{"compound": "AgIn3As2S2", "space_group": "P-4m2", "method": "PET-MAD-S 1.6 (machine-learned potential)", "bulk modulus [GPa]": 54}
{"compound": "Y2Cr2CSi2", "space_group": "C2/m", "method": "DFT (PBEsol)", "electronic density of states near the Fermi level (within about 0.2 eV) [states/eV per atom]": 0.405}
{"compound": "RbAlSe2O8", "space_group": "P-3m1", "method": "PBEsol+D3", "remark": "doubtful: it includes the strain energy of another functional's geometry", "enthalpy of formation [eV per atom]": -1.1}
{"compound": "B5P2BiSb2", "space_group": "R3m", "method": "PET-OMat-S (machine-learned potential)", "enthalpy of formation [eV per atom]": 0.3}
{"compound": "intermetallic V2NbCo3", "space_group": "P4/mmm", "method": "DFT (PBEsol)", "enthalpy of formation [eV per atom]": -0.1}
{"compound": "CaVNO2", "space_group": "I4/mcm", "method": "DFT (LDA)", "enthalpy of formation [eV per atom]": -2.7}
{"compound": "L12 PtNi3", "system": "under biaxial strain of +2% in the (111) plane", "method": "TM", "total magnetic moment per atom [μ_B/atom]": 0.7, "lab value": "unstrained PtNi3 (Cu3Au type (L1_2), ordered, Pm-3m): saturation moment per atom 0.38 μB (annealed, ordered; extrapolated to 0 K)"}
{"compound": "Zr3O (zirconium oxide)", "space_group": "P6322", "system": "under biaxial strain of -1% in the (0001) plane", "method": "optB86b-vdW", "calculated electronic band gap [eV]": 0.0}